HSE gives Nb6Fe7 (space group R-3m) (at 4 GPa) a net magnetic moment of 1.24 μB/atom.

r2SCAN+D3(BJ) gives Hf2Sn3S10 (space group C2/m) a mean distance from the S site to its 3 nearest neighbours of 2.560 Å.